{"formula": "clean Mo(110)", "case": "surface Mo atom (bonded to H and 10 Mo, and to C of the adsorbate; level with the adsorbate-free surface's top heavy atom; one of 2 alike) beside the adsorbed product of the step C5H5* → C5H4* + H* (earlier: Cp is adsorbed alone), surface coverage 0.89 nm⁻²", "xc": "r2SCAN+rVV10", "remark": "the product may have lower forms", "bond length Mo-H [Å]": 2.14, "shortest bond length Mo-Mo [Å]": 2.61, "longest bond length Mo-Mo [Å]": 3.17, "bond length Mo-C (to the adsorbate) [Å]": 2.46}